DFT results

Within PBEsol, a neutral He interstitial in Mn2FeGa (P4/mmm) (32-atom cell) is found to have a mean density of states in a window of roughly ±0.4 eV centred on E_F of 0.853 states/eV per atom, a spin polarization ratio near the Fermi energy of 14.04 %, a total spin moment per cell of 44.19 Bohr magnetons and a largest atomic spin magnetic moment of 1.905 Bohr magnetons.
Within r2SCAN+SOC, a neutral Ru vacancy in TaRuCo2 (I4/mmm) (32-atom cell) is found to have a mean density of states in a window of roughly ±0.4 eV centred on E_F of 1.061 states/eV per atom.
Within PBEsol, I substituting for Te (site 1 of 3) in Hf5Te8 (C2/m) (1 in 16) is found to have a mean density of states in a window of roughly ±0.4 eV centred on E_F of 0.487 states/eV per atom.
Within PBEsol, Co₄AlB (I422) is found to have a mean density of states in a window of roughly ±0.4 eV centred on E_F of 1.154 states/eV per atom, a spin polarization ratio near the Fermi energy of -51.29 %, a largest atomic spin magnetic moment of 1.009 Bohr magnetons and a mixing enthalpy with respect to I4/mcm Co₂B and I4/mcm Co₂Al of 122.5 meV atom⁻¹.
Hf₃S₄Te₂ (P3m1) was studied in LDA, where its mean density of states in a window of roughly ±0.4 eV centred on E_F equals 0.233 states/eV per atom.
Within PBEsol, a neutral Sb vacancy in Cs4Rb2SbBi (P-6m2) (32-atom cell) is found to have a mean density of states in a window of roughly ±0.4 eV centred on E_F of 0.407 states/eV per atom.
Within BEEF-vdW, a neutral Ca vacancy in CaYPt2 (P4/mmm) (32-atom cell) is found to have a mean density of states in a window of roughly ±0.4 eV centred on E_F of 0.397 states/eV per atom.
Fe substituting for Ti (15-fold site) in Ti5Si3 (P63/mcm) (1 in 20) was studied in PBEsol, where its mean density of states in a window of roughly ±0.4 eV centred on E_F equals 0.745 states/eV per atom, its spin polarization ratio near the Fermi energy equals -0.88 %, its total spin moment per cell equals 2.192 Bohr magnetons and its largest atomic spin magnetic moment equals 1.724 Bohr magnetons.